## iron [Im3̄m, No. 229], Cl bound to a monovacancy, ferromagnetic, vacancies in equilibrium, under 1 bar each of HCl and H2, if no compound forms
RPBE results
remark: not checked against measurements
log₁₀ solubility of Cl (Cl/host atomic ratio) at 100 °C: -51.1
log₁₀ solubility of Cl (Cl/host atomic ratio) at 400 °C: -29.7
log₁₀ solubility of Cl (Cl/host atomic ratio) at 800 °C: -19.6

## niobium metal [Im3̄m, No. 229], chlorine interstitial (Clᵢ), under 1 bar each of HCl and H2, if no compound forms
RPBE on rescaled r2SCAN geometries results
remark: not checked against measurements
log₁₀ solubility of Cl (Cl/host atomic ratio) at 100 °C: -36.5
log₁₀ solubility of Cl (Cl/host atomic ratio) at 400 °C: -22.4
log₁₀ solubility of Cl (Cl/host atomic ratio) at 800 °C: -15.8

## NbB2 [P6/mmm], interstitial Cl, under 1 bar of Cl2, if no compound forms
r2SCAN+rVV10 on rescaled r2SCAN geometries results
remark: not checked against measurements; the real crystal is probably full of vacancies, unlike this ideal one; the small cell strains the interstitial, raising its energy
log₁₀ solubility of Cl (Cl/host atomic ratio) at 100 °C: -156.0
log₁₀ solubility of Cl (Cl/host atomic ratio) at 400 °C: -88.8
log₁₀ solubility of Cl (Cl/host atomic ratio) at 800 °C: -57.5

## zirconium diboride [P6/mmm, No. 191], chlorine interstitial (Clᵢ), under 1 bar of Cl2, if no compound forms
RPBE on rescaled r2SCAN geometries results
remark: not checked against measurements
log₁₀ solubility of Cl (Cl/host atomic ratio) at 100 °C: -155.5
log₁₀ solubility of Cl (Cl/host atomic ratio) at 400 °C: -88.5
log₁₀ solubility of Cl (Cl/host atomic ratio) at 800 °C: -57.4